Simulation summary

amorphous Al2O3 with 7.2 OH per nm², surface Al atom (bonded to 5 O; 1.4 Å below the surface's top heavy atom) by r²SCAN+rVV10 (remark: one small patch, and a learned potential made the glass; the surface is metastable, as it has a lower form) → shortest Al–O bond length 1.71 Å, longest Al-O bond distance 2.17 Å